Simulation summary

Crystal & Case & Theory & Result \\
\hline
Si(nPr)(OMe)3 adsorbed on Ru(0001), with a full layer of H in fcc hollows & coverage 0.63 per nm², intact & r2SCAN+rVV10 & adsorbate net charge from Bader analysis -0.02 e; adsorbate-induced work-function shift, Δφ -0.46 eV \\
adsorbed CH3N(C)CH2CH2N(CH2)CH3 on Al/Ni-terminated NiAl(110) & - & rev-vdW-DF2 & q_ads (Bader) -1.33 e; ΔΦ upon adsorption (1 adsorbate per 0.94 nm²) -1.68 eV; largest harmonic frequency of the adsorbed species 3016 cm⁻¹ \\